{"compound": "SNF3", "space_group": "Pnma", "system": "at 6 GPa", "method": "HSE06+D3", "calculated bandgap energy [eV]": 6.46}
{"compound": "CsPbI3", "space_group": "Cmcm", "system": "+1.6% biaxial strain in the (001) plane, other dimensions held", "method": "HSE06", "calculated bandgap energy [eV]": 3.08}